Simulation summary

α-cristobalite SiO2(101) with 4.9 single silanols per nm², band of the bend of NH bonded to Hf and N (the lower in wavenumber of 2 such; one mode per cell) at the reacting site after the step O-HfCl3* + Me2NNH2 → O-HfCl2(NHNMe2)* + HCl (earlier: HfCl4 binds at O-H and loses Cl as HCl), 1.6 nm² cell by rev-vdW-DF2 (remark: not checked against measurements; the product may have lower forms; less sure, as it couples to atoms that were held) → infrared intensity per cell for polarization perpendicular to the surface 30 km/mol